{"compound": "Sc3Ti3W2Zn4", "space_group": "I4/mmm", "method": "hybrid DFT (HSE06)", "near-Fermi-level density of states (DOS, window half-width ≈ 0.4 eV) [states/eV per atom]": 0.649, "spin polarisation in the vicinity of the Fermi level [%]": 6.92, "max. atomic spin moment ms [μ_B]": 1.468}